Calculated properties

With HSE06 (relaxed in HSE06), we obtain for interstitial hydrogen in amorphous indium tin zinc oxide (In:Sn:Zn = 3:1:2) (mean of the values at the individual sites) (remark: a learned potential made the glass; not checked against measurements; in r2SCAN it would probably ionise first at some sites; a larger cell would probably lower r2SCAN's barrier at some sites) a lowest barrier for a single H hop between metal atoms, charge state -1 of 0.81 eV.
With HSE06, we obtain for vacant O site in amorphous In–Sn oxide (In:Sn = 9:1) (averaged over 4 sites whose O site has 3 In and 1 Sn neighbours) (remark: a learned potential made the glass; not checked against measurements) a smallest single-jump barrier for the vacancy to move, charge +2 of 0.72 eV.